First-principles data

clean Mo(110), surface Mo atom (bonded to 10 Mo, and to Cl of the adsorbate; level with the adsorbate-free surface's top heavy atom; one of 3 alike) beside the adsorbed product of the step SiH2Cl2 → SiH2Cl* + Cl*, areal coverage of 0.89 per square nanometer by PBEsol ΔSCF on r²SCAN+rVV10 geometries (remark: its lab check passed, but had no case like this; the product may have lower forms) -> binding energy of the Mo 3d5/2 photoemission line (zero at the Fermi level, calibrated using one measured line) 227.75 eV, Mo 3d5/2 CLS relative to the substrate component -0.15 eV
ion-pair process e⁻ + SiCl3(NiPr2)(g) → SiCl3⁻(g) + NiPr2⁺(g, rearranged) + e⁻ by B2GP-PLYP-D3(BJ)//ωB97X-D3(BJ) (remark: not checked against measurements) -> thermodynamic threshold (T = 0 K) 6.33 eV
Mn impurity in the coherent twin boundary (Σ3 [1-10](111) symmetric tilt) of FCC Cu, substitutional solute on the Cu site, 3.01 atoms nm⁻² by PBEsol (remark: the solute's site lies off the boundary plane) -> magnetic moment at the Mn solute site 3.46 μB
(0001) surface of β-Si3N4 with NH2 and NH coverages of 6.0 and 6.0 nm⁻², N atom (in F4H3MoN2; bonded to H, N and Mo) of the adsorbed product of the step N-MoF5* + N2H4 → N-MoF4(NHNH2)* + HF (earlier: MoF6 binds at N-H and loses F as HF), areal coverage of 0.67 per square nanometer by r²SCAN ΔSCF on r²SCAN+rVV10 geometries (remark: its lab check passed, but had no case like this; the product may have lower forms; less sure, as electrons probably drifted into a level that the hole pulls down) -> N 1s binding energy (referenced to the vacuum level of the adsorbate-free surface, calibrated to one measured line) 403.04 eV, N 1s CLS relative to the substrate component 2.62 eV, final-state contribution to the N 1s core-level shift relative to the substrate peak 0.00 eV